With r2SCAN meta-GGA, we obtain for Mg on Ga's site next to Zn on Ga's site in wurtzite GaN (P63mc) (in its lowest form at each charge) (remark: not checked against measurements) a lowest principal elastic dipole moment at charge 0 (positive sign: defect expands the lattice) of 3.2 eV, an intermediate principal elastic dipole component, charge 0 (sign convention: positive = expansive) of 3.5 eV and a maximum eigenvalue of the elastic dipole tensor P_ij for q = 0 (positive = expansive) of 7.6 eV. Calculations on a surface O atom (bonded to Ga, and to Al of the adsorbate; 0.1 Å below the adsorbate-free surface's top heavy atom) beside the adsorbed product of the step O-H* + AlMe3 → O-AlMe2* + CH4 on OH/H-terminated GaAs(110) (one OH on each top-layer Ga, one H on each top-layer As) (adsorbed at a surface density of 0.74 × 10¹⁴ per cm²) with r2SCAN+rVV10 (remark: the surface is metastable, as it has a lower form; the product may have lower forms) yield a bond distance R(O–Ga) of 1.77 angstrom and an O(surface)-Al(adsorbate) bond distance of 1.76 angstrom. Calculations on an O atom (bonded to 1 In and 2 Ga; 2.69 Å from the defect) at an O vacancy holding one H (charge +1; as H on metal; the missing O was bonded to 3 Ga; nearest metals Ga at 1.9 Å, Ga at 2.2 Å, Ga at 2.5 Å, Ga at 3.4 Å and Ga at 3.4 Å) in non-crystalline In-Ga oxide of metal composition In:Ga = 1:5 with HSE06 on r2SCAN geometries (remark: such values missed their lab check; a learned potential made the glass; includes a lasting rearrangement of the glass) yield a C_Q (e²qQ/h) of ¹⁷O of 3.67 MHz. With r2SCAN with semicore states, we obtain for a Ga atom (bonded to 4 O at 1.81 to 1.90 Å) in amorphous Ga2O3 (quenched structure 5, no defects) (remark: such values missed their lab check; a learned potential made the glass) a ⁷¹Ga quadrupolar coupling constant C_Q of -27.2 MHz. With PBEsol on HSE06 geometries, we obtain for the Ta_{Hf}-Sn_{Hf} complex in baddeleyite-type hafnium(IV) oxide (charge 0, spin 1/2, about C1 symmetry, nucleus: O with 2 Hf at 2.03 to 2.10 Å and 1 Sn at 2.05 Å, 2.05 Å from the atom with the most spin) (remark: this charge is never the stable one) an a_iso(¹⁷O) of -53.9 MHz, an anisotropic ¹⁷O hyperfine coupling constant b (A∥ = a + 2b) of -8.58 MHz, a ¹⁷O quadrupolar coupling constant C_Q of -2.35 MHz and a net spin within the atom's Voronoi cell of 0.057 electrons. Calculations on a self-standing TiO2(210) film of 4 cationic layers derived from the bulk brookite structure (planes indexed using lattice constants 9.2, 5.4, 5.1 Å, after adsorption of 4 H2O on each face of the 73 Å² cell) with r2SCAN+rVV10 (remark: not checked against measurements; sensitive to the arrangement of H) yield an absolute difference in E_vac between the top and bottom surfaces of 0.38 eV and an ionization energy shift with respect to the bare film (referenced to the bulk band edge, average of both faces) of -0.33 eV. With r2SCAN+rVV10, we obtain for polar orthorhombic (Pca21) ZrO2 ((101) film at -1% biaxial strain, uniform polarization reversal through the tetragonal structure) (remark: this method missed its lab check; real films switch at far lower fields) an intrinsic switching field from the maximum slope of the energy path, forward of 11.0 MV/cm and an intrinsic E_c from the steepest slope of the path (backward) of 11.0 MV/cm. Calculations on GaAlAs2 (P-4m2) doped with silicon to 3.4×10²⁰ cm⁻³ (3.12% of the aluminum sites) (ordered alloy, neutral dopants in a periodic supercell, undoped r2SCAN lattice parameters, without SOC) with r2SCAN meta-GGA (remark: the same calculation in HSE06 missed its lab check) yield a theoretical energy gap change due to doping, between the band edges of host character of -0.017 eV. Calculations on one NH3 molecule in amorphous As2Se3 with r2SCAN on r2SCAN+rVV10 geometries (remark: not checked against measurements; a learned potential made the glass; in some cells counted from a lower form of the glass) yield a ΔE_sol (free gas → lowest-energy site, negative if exothermic, median over 5 cells) of -0.36 eV. With PBE0-D3(BJ)//ωB97X-D3(BJ), we obtain for the gas-phase abstraction Ti(CH3)2Cp2 + O → Ti(CH2)(CH3)Cp2 + OH (remark: the same calculation in ωB97M-V missed its lab check on activation energies) a Δ‡H at 298 K (triplet PES, referenced to separated reactants) of -25.5 kJ/mol. Calculations on AlH3(N(CH3)3) adsorbed on Al-terminated RuAl(100) precovered with 1.9 chd per nm² (1.61 nm² cell, chd: 1,3-cyclohexadiene) with rev-vdW-DF2 yield a net charge of the adsorbed species by Bader analysis of -0.54 e, a ΔΦ_ads of -0.59 eV and a wavenumber of the stiffest harmonic adsorbate mode of 3051 1/cm. Calculations on a Ga vacancy near the interface of an Al2SiO5 layer on a GaN(0001) substrate (interface 1: Ga-polar GaN(0001) against Al2SiO5, site 6.1 Å into GaN with 4 N neighbours) with HSE06 hybrid DFT (remark: one site in one model; this method missed its lab check) yield a (-1/-2) charge transition level above the VBM of amorphous Al2SiO5 of 2.63 eV, an E_CBM(a-Al2SiO5) − ε(-1/-2) of 3.09 eV, a -2/-3 trap level above the GaN valence band edge of 2.27 eV, an energy from the -2/-3 defect transition level up to the GaN CBM of 0.94 eV, a (-2/-3) charge transition level above the VBM of amorphous Al2SiO5 of 3.05 eV and an E_CBM(a-Al2SiO5) − ε(-2/-3) of 2.66 eV. Calculations on [Au(C5H7O2)(OH)]- in aqueous media (linear, singlet, ligand bound by 1 C; ligand, in any protonation state: acetylacetonate) with B3LYP-D4/C-PCM with no outer waters yield a bond distance d(O–H) for the H with the most positive atomic charge of 0.969 angstrom, a zero-point vibrational energy of 321.4 kJ/mol and a gold coordination number (CN) of 2. With r2SCAN on HSE06 geometries, we obtain for Au on Ti's site in tetragonal SrTiO3 (I4/mcm) (charge -2, spin 1/2, about C1 symmetry, nucleus: Ti with 6 O at 1.82 to 2.07 Å, 3.9 Å from the atom with the most spin) (remark: not checked against measurements; this charge is never the stable one; some of the distortion may be the host's own) a C_Q(⁴⁷Ti) of -22.5 MHz. Calculations on an ordered monolayer of the phosphonic acid C6H2F5O3P (R-PO(OH)2 → RPO3H* + ½ H2, R = pentafluorophenyl) on bare (111)-oriented silver surface with rev-vdW-DF2 (remark: this kind of calculation missed its lab check) yield a packing density with the lowest energy per molecule among 2.78, 3.47 and 3.97 of 3.97 molecules/nm². Calculations on a surface Rh atom (bonded to 9 Rh, and to C of the adsorbate; level with the adsorbate-free surface's top heavy atom; one of 6 alike) beside the adsorbed product of the step AlMe2* → AlMe* + Me* (earlier: AlMe3 monomer dissociates at its bond to Me) on bare (111)-oriented rhodium surface (adsorbed at a surface density of 1.01 × 10¹⁴ per cm²) with RPBE ΔSCF on r2SCAN+rVV10 geometries (remark: its lab check passed, but had no case like this; the product may have lower forms) yield a Rh 3d5/2 core-level binding energy (CLBE, Fermi-level reference, aligned to one measured peak) of 306.96 eV and a XPS chemical shift of Rh 3d5/2 from the substrate component of -0.26 eV.